DFT results

## bixbyite In2O3 in Ia-3, N on O's site next to Ti on In's site, charge +1, spin 1/2, on the In site with 6 O at a mean 2.19 Å, about C1 symmetry, nucleus: In with 6 O at 2.11 to 2.27 Å, 4.18 Å from the atom with the most spin
r2SCAN on HSE06 geometries results
remark: this charge is never the stable one
quadrupole coupling eQVzz/h of ¹¹⁵In: 133 MHz
net spin on the atom (in its Voronoi cell): 0.000 electrons